1. bixbyite indium oxide [Ia-3], Rh atom occupying an In lattice site, charge +1, spin 1/2, on the In site with 6 O at a mean 2.18 Å, about Ci symmetry, nucleus: In with 6 O at 2.13 to 2.27 Å, 3.34 Å from the atom with the most spin, mean of 2 alike: PBEsol on HSE06 geometries (remark: the isotropic part lacks core polarization) isotropic ¹¹⁵In hyperfine coupling a -28.5 MHz, axial ¹¹⁵In hyperfine coupling b (A∥ = a + 2b) 0.40 MHz
2. zinc-blende InP [F-43m], C on P's site next to a vacancy of P, charge +1, spin 1/2, about Cs symmetry, nucleus: In with 3 P at 2.52 Å, 4.43 Å from the atom with the most spin, mean of 2 alike: PBEsol on HSE06 geometries (remark: this charge is never the stable one; the isotropic part lacks core polarization) isotropic ¹¹⁵In hyperfine coupling a 85.3 MHz, axial ¹¹⁵In hyperfine coupling b (A∥ = a + 2b) 39.3 MHz